Simulation summary

OH adsorbed on α-cristobalite SiO2(101) with 2.4 OSiMe3 and 2.4 OH per nm², coverage 0.61 per nm², reacted: OH2 (with H from the surface, unbound) / r2SCAN+rVV10 (remark: not checked against measurements; one of several forms of this termination; other products may be lower) / energy of reactive adsorption from the gas phase, negative for exothermic adsorption -1.54 eV
SiCl2 adsorbed on Si(100)-(2×1), with one H on each dimer atom, coverage 0.85 per nm², reacted: its Si on 2 Si, inserted into a surface bond, and in the surface 1 Si-Si bond opened / ωB97M-V//r2SCAN+rVV10 (remark: not checked against measurements; other products may be lower) / energy of reactive adsorption from the gas phase, negative for exothermic adsorption -0.80 eV